{"compound": "triclinic Be2(BO3)(OH)·H2O", "space_group": "#1", "method": "r2SCAN+rVV10 and r2SCAN", "remark": "signs depend on the cell's orientation", "piezoelectric polarisation per unit strain, e31 [C/m²]": 0.24, "piezoelectric polarisation per unit strain, e32 [C/m²]": 0.11, "piezoelectric polarisation per unit strain, e33 [C/m²]": 0.19, "piezoelectric polarisation per unit strain, e34 [C/m²]": 0.18, "piezoelectric polarisation per unit strain, e35 [C/m²]": -0.01, "piezoelectric polarisation per unit strain, e36 [C/m²]": -0.03}
{"compound": "monoclinic nickel manganese vanadium oxide NiMnV4O12", "space_group": "#5", "method": "r2SCAN+U and HSE06", "remark": "signs depend on the cell's orientation", "piezoelectric polarisation per unit strain, e34 [C/m²]": 0.08, "piezoelectric polarisation per unit strain, e36 [C/m²]": -0.04}
{"compound": "hexagonal BaZnOTe", "space_group": "#186", "method": "r2SCAN+rVV10 and r2SCAN", "remark": "signs depend on the cell's orientation", "piezoelectric polarisation per unit strain, e15 [C/m²]": -0.12, "piezoelectric polarisation per unit strain, e31 [C/m²]": -0.18, "piezoelectric polarisation per unit strain, e33 [C/m²]": 0.33}
{"compound": "monoclinic BaAu2GeSe2S2", "space_group": "#5", "method": "r2SCAN+rVV10 and r2SCAN", "remark": "signs depend on the cell's orientation", "piezoelectric polarisation per unit strain, e14 [C/m²]": -0.22, "piezoelectric polarisation per unit strain, e16 [C/m²]": 0.10, "piezoelectric polarisation per unit strain, e21 [C/m²]": 0.11, "piezoelectric polarisation per unit strain, e22 [C/m²]": -0.01, "piezoelectric polarisation per unit strain, e23 [C/m²]": -0.02, "piezoelectric polarisation per unit strain, e25 [C/m²]": 0.01}
{"compound": "AgZnGaS3", "space_group": "Cm", "method": "r2SCAN meta-GGA", "remark": "signs depend on the cell's orientation", "piezoelectric polarisation per unit strain, e31 [C/m²]": 0.07, "piezoelectric polarisation per unit strain, e32 [C/m²]": -0.08, "piezoelectric polarisation per unit strain, e33 [C/m²]": 0.10, "piezoelectric polarisation per unit strain, e35 [C/m²]": 0.14}
{"compound": "monoclinic CsC4O3SF9", "space_group": "#4", "method": "r2SCAN+rVV10 and r2SCAN", "remark": "signs depend on the cell's orientation", "piezoelectric polarisation per unit strain, e14 [C/m²]": -0.01, "piezoelectric polarisation per unit strain, e16 [C/m²]": 0.00, "piezoelectric polarisation per unit strain, e21 [C/m²]": -0.02, "piezoelectric polarisation per unit strain, e22 [C/m²]": -0.01, "piezoelectric polarisation per unit strain, e23 [C/m²]": 0.03, "piezoelectric polarisation per unit strain, e25 [C/m²]": 0.01}
{"compound": "orthorhombic ordered Cd0.25Zn0.75Se", "space_group": "#38", "method": "r2SCAN+rVV10 and r2SCAN", "remark": "signs depend on the cell's orientation", "piezoelectric polarisation per unit strain, e15 [C/m²]": -0.11, "piezoelectric polarisation per unit strain, e24 [C/m²]": 0.10, "piezoelectric polarisation per unit strain, e31 [C/m²]": -0.08, "piezoelectric polarisation per unit strain, e32 [C/m²]": 0.08, "piezoelectric polarisation per unit strain, e33 [C/m²]": -0.02}
{"compound": "hexagonal HoHSe", "space_group": "#187", "method": "r2SCAN meta-GGA", "remark": "signs depend on the cell's orientation", "piezoelectric polarisation per unit strain, e22 [C/m²]": 0.32}